Simulation summary

B2GP-PLYP-D3(BJ)//ωB97X-D3(BJ) gives the gas-phase ion-pair formation e⁻ + SeMe(OSiMe3) → SeMe⁻ + OSiMe3⁺ (rearranged) + e⁻ (remark: not checked against measurements) an E_th (thermochemical, 0 K) of 7.08 eV. r2SCAN-D4//ωB97X-D3(BJ) predicts that the gas-phase dissociative ionization e⁻ + La(OH)(OEt)2 → La(OH)(OEt) + OEt⁺ (rearranged) + 2 e⁻ (remark: not checked against measurements) has an E_th (thermochemical, 0 K) of 10.80 eV.